Calculated properties

At the optB88-vdW level, PtSeS (P3m1) (remark: doubtful: it includes the strain energy of another functional's geometry) shows an energy relative to the composition-weighted average of PtS2 and PtSe2 in their P-3m1 forms of 11.40 meV/atom.